| compound | symmetry | case | method | remark | ΔE$_{sub}$ [eV] |
|---|---|---|---|---|---|
| InGa$_{7}$P$_{6}$Sb$_{2}$ | No. 6 | Te$_{Sb}$ center (next to 3 Ga and 1 In), substitution level 1/4 | MACE-MPA-0+D3(BJ) (machine-learned potential) | - | -0.38 |
| D03 Fe3Ga | Fm-3m | Pb substituting for Ga, 1 in 8 | LDA | doubtful: it includes the strain energy of another functional's geometry | 2.43 |
| Cu$_{2}$Al$_{3}$ | No. 164 | Zr$_{Al}$ center (6-fold site), substitution level 1/27 | HSE06 | doubtful: it includes the strain energy of another functional's geometry | 1.07 |
| 2H-WSe2 | P63/mmc | Sn substituting for Se, 1 in 16 | r2SCAN+rVV10 | doubtful: it includes the strain energy of another functional's geometry | 3.25 |
| ZnAl$_{2}$O$_{4}$ spinel | - | Cr$_{Al}$ center, substitution level 1/8 | r2SCAN | - | 2.21 |
| Ca2CoC2N2 | C2/c | Ni substituting for Co, 1 in 4 | PET-OMat-S (machine-learned potential) | - | 0.53 |
| Mg3Y4Ir | P4/mmm | Ca substituting for Y (14-fold site), 1 in 16 | PET-OMAD-S (machine-learned potential) | - | 0.18 |
| Pt$_{3}$In$_{2}$ | No. 194 | Bi$_{In}$ center (site 3 of 3), substitution level 1/16 | r2SCAN | - | 1.39 |